Calculations on an O vacancy near the interface of amorphous Al2O3 on amorphous InGa3Zn2O8 (0.3 Å into the amorphous InGa3Zn2O8 from interface 1, at a site bonded to 1 Al + 1 Ga + 1 Zn) with r2SCAN (remark: one site in one model; one charge is only metastable; the glass itself may hold the carrier; includes a wider rearrangement of the stack; not converged with the cell's size; a lower structure may be missing; the same calculation in HSE06 missed its lab check) yield a thermodynamic charge-state transition energy (+2/+1) measured from the valence band top of amorphous InGa3Zn2O8 of 2.19 eV and a thermodynamic charge-state transition energy (+2/0) measured from the valence band top of amorphous InGa3Zn2O8 of 1.72 eV.

With HISS, we obtain for V_O with added H near the a-HfO2/a-InGa3Zn2O8 interface (z = 0.7 Å into amorphous InGa3Zn2O8, with z = 0 at interface 1) (remark: one site in one model; a metastable level in HSE06; the passivant doesn't stay bonded at the defect; the same calculation in HSE06 missed its lab check) a thermodynamic charge-state transition energy (+2/+1) measured from the valence band top of amorphous InGa3Zn2O8 of 2.38 eV.